Calculated properties

r²SCAN+rVV10 predicts that a free-standing (100) film of 3 cation layers cut from antipolar orthorhombic (Pbca) ZrO2 (indexed on a 10.1 × 5.3 × 5.1 Å cell, bare) (remark: this method missed its lab check; it may have no barrier to the lower form; only metastable) has a Δd_1,2/d_bulk (cation layers counted from the higher-vacuum-level face) of -1.9 % and a Δd_2,3/d_bulk (cation layers counted from the higher-vacuum-level face) of 0.1 %.
HSE06 ΔSCF on r²SCAN+rVV10 geometries predicts that a Cl atom (bonded to Zr, and to Hf of the surface; Cl-Zr 2.66 Å, Cl-surface Hf 2.68 Å) of intact adsorbed ZrCl4 on amorphous HfO2 with 6.7 OH per nm² (coverage 0.84 per nm²) (remark: not checked against measurements; one small patch, and a learned potential made the glass; a bond of the surface opens) has a Cl 2p3/2 binding energy shift relative to Cl bonded to Zr in gas-phase ZrCl₄ of -2.96 eV.
r²SCAN with half a core hole gives an O atom (neighbours Ga at 1.85 Å (which has 4 O), In at 2.08 Å (5 O), In at 2.19 Å (4 O); 3.57 Å from the defect) at an O vacancy (charge 0; the missing O was bonded to 1 In, 1 Ga and 2 Zn; nearest metals Zn at 1.6 Å, In at 1.9 Å, Zn at 2.3 Å, Ga at 2.5 Å and Zn at 3.2 Å) in amorphous In-Ga-Zn-O (In:Ga:Zn = 1:1:2) (smeared by 1 eV, energy axis anchored to the peak position measured for ZnO) (remark: not checked against measurements; a learned potential made the glass; it may ionize in a larger cell; includes a lasting rearrangement of the glass) an absolute height of the 1st of 3 peaks in the oxygen K-edge absorption spectrum of 1.13 Mb, a peak absorption cross section at the oxygen K edge (2nd peak out of 3) of 1.15 Mb and a σ_abs at the 3rd of 3 O K-edge peaks of 0.42 Mb.
HSE06-D3(BJ)//r²SCAN+rVV10 gives the reaction O-H* + CoCp2 → O-Co(C5H5)* + CpH (CoCp2 = bis(cyclopentadienyl)cobalt) on amorphous Al2O3 with 7.2 OH per nm² (1.11 nm² cell) (remark: r2SCAN+rVV10 missed its lab check on barriers; a spin crossing wasn't calculated; its electronic state is in doubt; one patch of a glass that a learned potential made; the slab has a lower form) a barrier height measured from the adsorbed state of 1.29 eV and an apparent barrier (transition state vs. separated reactants) of 0.35 eV.
ωB97M(2)//PBE0-D3(BJ) predicts that the gas-phase reaction SiHMe(OEt)2 + H2O → SiMe(OH)(OEt)2 + H2 (remark: not checked against measurements; the barrier from the reactants' complex may be much higher) has a single-step enthalpy of the transition state relative to separated reactants at 298 K of 134.6 kJ/mol.
r2SCAN meta-GGA predicts that an O atom (bonded to 2 Ga and 1 Zn; 3.20 Å from the defect) at interstitial H (charge -1; as H on metal; nearest metals Ga at 1.6 Å, In at 2.4 Å, Zn at 2.9 Å, Ga at 2.9 Å and Ga at 3.0 Å) in amorphous In-Ga-Zn oxide (In:Ga:Zn = 1:3:6) (remark: not checked against measurements; a learned potential made the glass; usually not the lowest form at this charge; without the cell's charged background, about 0.2 eV higher per unit of positive charge; with the core hole its sign may differ) has an O 1s binding energy shift without final-state effects, relative to the O average in the defect-free film of -0.06 eV and an initial-state contribution to the O 1s binding energy shift, referenced to the same atom with no defect present of 0.00 eV.
transition-state theory on r²SCAN+rVV10 gives the reaction MoO2Cl2 → MoO2Cl* + Cl* at a full inhibitor layer of 3-hexyne (bound by hexyne → C6H9* + ½ H2; 3.4 per nm²), less one molecule per cell, on clean W(110) surface (cell footprint 1.48 nm², gas pressure set to 10 Pa) (remark: not checked against measurements; an unconfirmed saddle; the product can fall back, so it assumes a further step that takes 1 s; with estimated vibrations) a log10 of the net turnover frequency in s⁻¹ at 250 °C, neglecting competing reactions of 2.8, a log10 of the net turnover frequency in s⁻¹ at 400 °C, neglecting competing reactions of 2.2 and a log10 of the net turnover frequency in s⁻¹ at 550 °C, neglecting competing reactions of 1.8.
DFT (PBEsol) gives a 3-atom Ag cluster on bare AlN(10-10) (lowest form found, unreacted with the surface) (remark: the same calculation in r2SCAN+rVV10 missed its lab check) an energy gain per atom on clustering of isolated adatoms (positive if clustering is favorable) of 0.66 eV, an adatom detachment energy (one atom, final state an isolated adatom) of 0.61 eV, an energy per atom relative to the bulk metal of 0.85 eV and an Eb/n relative to isolated gas-phase atoms (positive = bound) of 2.24 eV.
r²SCAN+rVV10//rev-vdW-DF2 predicts that the reaction TiCpCl3(g) + 5/2 [AlCl3]2(g) + 15/2 H2(g) → Al3Ti(s) + AlCp(g) + AlCl3(g) + 15 HCl(g) (remark: this method missed its lab check, putting depositions too far uphill) has an electronic energy of reaction of 20.49 eV, a reaction Gibbs energy at 200 °C with all gaseous species at partial pressures of 1 bar of 16.07 eV, a reaction Gibbs energy at 300 °C with all gaseous species at partial pressures of 1 bar of 15.18 eV and a reaction Gibbs energy at 400 °C with all gaseous species at partial pressures of 1 bar of 14.30 eV.
PBEsol on r²SCAN geometries predicts that germanium diffusion by exchange with a vacancy in cubic RuAl (ruthenium aluminide) (space group Pm-3m, cubic) (replacing aluminum, with an aluminum-site vacancy as its partner) (remark: the same calculation in r2SCAN missed its lab check; a structure wasn't relaxed in its final electronic state; an upper bound; the vacancy wasn't relaxed in its final electronic state) has an Ea for diffusion at constant cv of 3.11 eV.
rev-vdW-DF2 predicts that adsorbed CHC on Ru(10-15) has a closest C(ads)–Ru(surf) contact of 2.02 Å, a d_C–C of the adsorbed species of 1.42 Å and a d_C–H of the adsorbed species of 1.10 Å.
B3LYP-D4/C-PCM gives the aqueous cleavage of the Si-O bond of Si(C3H7)(OH)2-OSiH3 (a cluster model of a low-k film or a silane's monolayer) by HF (3 further explicit waters, etchant at 1 mol/L, associative path) (remark: this method missed its lab check) a Gibbs energy change at 25 °C on going from the structure at the foot of the ωB97M-V barrier to the one at its top of 73.3 kJ/mol.
HSE06 on r²SCAN geometries predicts that an In atom (bonded to 6 O; 3.59 Å from the defect) at an O vacancy holding two H (charge 0; as two H on metals; the missing O was bonded to 2 In, 1 Ga and 1 Zn; nearest metals Ga at 1.8 Å, In at 2.2 Å, In at 2.3 Å, Zn at 2.3 Å and In at 3.6 Å) in a-InGaZnO₄ (cooling rate 270 K/ps) (remark: such values missed their lab check, which had only other elements; a learned potential made the glass) has a C_Q(¹¹⁵In) of 96 MHz.
a collision-limit estimate on r²SCAN-D4//PBE0-D3(BJ) with Lindemann falloff gives the gas-phase reaction Al(CH3CH(CH2)CH3)2(EtCp) → Al(CH3CH(CH2)CH3)(EtCp) + CH3CH(CH2)CH3 (remark: not checked against measurements) a log10 of the upper limit to the rate constant in s⁻¹ at 300 °C in 100 Pa of N₂ of -4.8.
ωB97M-V/SMD//B3LYP-D4 with 12 explicit outer waters plus a DLPNO-CCSD(T) correction found without them predicts that the aqueous equilibrium C2H4O2 ⇌ C2H3O2⁻ + H⁺ (ligand, in any protonation state: acetate) (remark: the method's mean absolute error on like measurements is 1.0 log units) has a −log Ka at 25 °C of 4.3.
r²SCAN+rVV10 gives the reaction Si-O + HF → Si-F + H-O of one molecule with one Si-O bond in non-crystalline MgSiO₃ (at one 1.65 Å bond picked for a low transition state, with the attacked Si bonded to 4 O, and the leaving O to 1 Si and 2 Mg at angles of 93° and 113° to the bond, in the product) (remark: a learned potential made the glass; other bonds change too; the molecule splits at another bond first) a leaving-group distance d(Si–O_lg) at the attacked Si of 3.06 Å, a distance of the molecule's fluorine atom from the attacked silicon atom of 1.69 Å, a distance between the attacking molecule's fluorine and the transferring hydrogen of 3.29 Å and an O(leaving)–H(transferred) distance of 0.98 Å.